Calculated properties

PdAg4Sn (C2/m, No. 12), 119Sn nuclear gamma resonance (NGR) spectrum; r²SCAN; Sn Mössbauer shift δ (w.r.t. CaSnO3 or SnO2) 1.95 mm/s; quadrupole splitting ΔEQ of Sn 0.70 mm/s; zz component of the Sn electric-field-gradient tensor in its principal axis system -8.38 ×10²¹ V/m²; EFG asymmetry parameter η at the Sn site 0.09
LaNiSn (P-62m), 119Sn Mössbauer spectrum; r²SCAN; Sn Mössbauer shift δ (w.r.t. CaSnO3 or SnO2) 1.82 mm/s; quadrupole splitting ΔEQ of Sn -0.75 mm/s; zz component of the Sn electric-field-gradient tensor in its principal axis system 9.03 ×10²¹ V/m²; EFG asymmetry parameter η at the Sn site 0.02
Rh2SnAs (P21/m, No. 11), 119Sn nuclear gamma resonance (NGR) spectrum; r²SCAN; Sn Mössbauer shift δ (w.r.t. CaSnO3 or SnO2) 1.74 mm/s; quadrupole splitting ΔEQ of Sn 0.65 mm/s; zz component of the Sn electric-field-gradient tensor in its principal axis system -7.45 ×10²¹ V/m²; EFG asymmetry parameter η at the Sn site 0.54
Tl2MgSnS4 (I-42m, No. 121), 119Sn nuclear gamma resonance (NGR) spectrum; r2SCAN+rVV10; Sn Mössbauer shift δ (w.r.t. CaSnO3 or SnO2) 1.31 mm/s; quadrupole splitting ΔEQ of Sn 0.41 mm/s; zz component of the Sn electric-field-gradient tensor in its principal axis system -4.92 ×10²¹ V/m²; EFG asymmetry parameter η at the Sn site 0.00
(H3O)2SnCl6·8H2O (P21/c, No. 14), 119Sn nuclear gamma resonance (NGR) spectrum; r2SCAN+rVV10; Sn Mössbauer shift δ (w.r.t. CaSnO3 or SnO2) 0.65 mm/s; quadrupole splitting ΔEQ of Sn 0.22 mm/s; zz component of the Sn electric-field-gradient tensor in its principal axis system -2.57 ×10²¹ V/m²; EFG asymmetry parameter η at the Sn site 0.25
Sc6Sn2B (Fm-3m, No. 225), 119Sn nuclear gamma resonance (NGR) spectrum; r²SCAN; Sn Mössbauer shift δ (w.r.t. CaSnO3 or SnO2) 1.61 mm/s; quadrupole splitting ΔEQ of Sn 0.00 mm/s
RbSnGeTe3 (Cmcm, No. 63), 119Sn nuclear gamma resonance (NGR) spectrum; r2SCAN+rVV10; Sn Mössbauer shift δ (w.r.t. CaSnO3 or SnO2) 3.64 mm/s; quadrupole splitting ΔEQ of Sn 0.39 mm/s; zz component of the Sn electric-field-gradient tensor in its principal axis system -4.70 ×10²¹ V/m²; EFG asymmetry parameter η at the Sn site 0.20
ordered PtSn0.5Si0.5 (Pmmn, No. 59), 119Sn nuclear gamma resonance (NGR) spectrum; r²SCAN; Sn Mössbauer shift δ (w.r.t. CaSnO3 or SnO2) 1.91 mm/s; quadrupole splitting ΔEQ of Sn -0.51 mm/s; zz component of the Sn electric-field-gradient tensor in its principal axis system 5.62 ×10²¹ V/m²; EFG asymmetry parameter η at the Sn site 0.75